orthorhombic RbBF4 [Pnma, no. 62] / r2SCAN+rVV10 / G-modulus 8 GPa / E-modulus 22 GPa
hexagonal Li3Tc3Ir4Pd2 [P-6m2, no. 187] / DFT (r2SCAN) / G-modulus 80 GPa / E-modulus 209 GPa
tetragonal ZrPd2Si2 [I4/mmm, no. 139] / DFT (r2SCAN) / G-modulus 62 GPa / E-modulus 166 GPa
rhombohedral NaBiF6 [R-3, no. 148] / DFT-PBE / G-modulus 6.1 GPa / E-modulus 13 GPa